DFT results

strained Si(001)-2x1:Cl (+1.5% in-plane, negative for compression), reaction SiH4(g) + Cl* → H* + SiH3Cl(g) (exchange with a surface group; the two bonds swap partners) at a surface Si atom, slab model with a 2.44 nm² lateral cell by r2SCAN+rVV10 -> zero-point energy correction to the activation energy from the adsorbed state 0.01 eV, ZPE(TS) − ZPE(separated reactants) 0.04 eV, zero-point correction to E_ads before reaction 0.02 eV, zero-point vibrational contribution to the energy of reaction, from isolated reactants to isolated products 0.03 eV
α-cristobalite SiO2(101) with 4.9 single silanols per nm², reaction O-SiMe3* + NH3 → O-H* + SiMe3(NH2) (inhibitor's displacement; following O-H* + SiMe3(NMe2) → O-SiMe3* + HNMe2; the grafted Si is bonded to one O of the surface), 1.63 nm² cell by r2SCAN+rVV10 -> zero-point energy correction to the activation energy from the adsorbed state 0.04 eV, ZPE(TS) − ZPE(separated reactants) 0.15 eV, zero-point correction to E_ads before reaction 0.10 eV, zero-point vibrational contribution to the energy of reaction, from isolated reactants to isolated products -0.01 eV
β-Si3N4(0001) with 6.0 NH2 and 6.0 NH per nm², etch step (*N)2(*NH)Si(CF3) + HF(g) → (*N)2SiF(CF3) + *NH2 (HF breaking the Si-N back bond (to *NH)), 1.50 nm² cell by r2SCAN+rVV10 -> ZPE correction to the activation energy from the adsorbed state 0.06 eV, ΔZPE (separated reactants → TS) 0.11 eV, ΔZPE for reactant adsorption 0.05 eV, zero-point energy difference, product minus isolated reactants 0.11 eV
otherwise H-terminated 4H-SiC(0001) with bilayer steps, reaction CH3* + H* → CH2* + H2(g) (elimination from an adsorbed fragment; the group's H leaves with the other site's H, and its C atom bonds to that site) at an atom of a step's edge and a top atom bonded to it (C-CH3 and Si-H), slab model with a 2.62 nm² lateral cell by r2SCAN+rVV10 -> zero-point correction to the activation barrier -0.17 eV, zero-point vibrational contribution to the energy of reaction to the separated products -0.27 eV
Si0.5Ge0.5(001) 2×1 surface with spectator H adatoms away from the reaction site, reaction Cl* + H* → HCl(g) (recombinative desorption) at neighbouring atoms of two dimers in one row (Si-Cl and Si-H), slab model with a 2.46 nm² lateral cell by r2SCAN+rVV10 (remark: one random arrangement of the alloy) -> zero-point correction to the activation barrier -0.08 eV, zero-point vibrational contribution to the energy of reaction to the separated products -0.08 eV
Cl-covered NiAl(110) (1.1 Cl/nm² on the terrace), etch step *AlCl + *Cl → AlCl2(g) (the Al is an adatom, and takes Cl from the terrace), periodic surface cell, 0.92 nm² in area by r2SCAN+rVV10 -> zero-point correction to the activation barrier -0.01 eV
hydrogen-passivated Ge(100)-2×1 surface with one hydrogen atom on each dimer atom, etch step (*Ge)2(*GeH)GeH + HF(g) + H2O(g) → (*Ge)2GeHF + *GeH2 + H2O(g) (HF breaking the Ge-Ge dimer bond, with H2O as the proton's relay), simulation box with 1.28 nm² in-plane area by r2SCAN+rVV10 -> ZPE correction to the activation energy from the adsorbed state -0.06 eV, ΔZPE (separated reactants → TS) 0.09 eV, ZPE correction to the coadsorption energy of both molecules before reaction 0.15 eV, vibrational zero-point energy of the separated products relative to that of the separated reactants 0.01 eV
H-covered GaN(0001) surface with (2×2) periodicity and N adatoms, reaction B(C2H5)3(g) + H* → B(C2H5)2* + C2H6(g) (exchange with a surface group; the molecule's C atom bonds to the surface group's H atom, and the rest of the molecule stays on the surface) at a surface N adatom, slab model with a 1.05 nm² lateral cell by r2SCAN+rVV10 -> zero-point correction to the activation barrier (from an intermediate) -0.17 eV, ZPE(TS) − ZPE(separated reactants) -0.03 eV, zero-point correction to E_ads before reaction 0.03 eV, zero-point vibrational contribution to the energy of reaction, from isolated reactants to isolated products -0.04 eV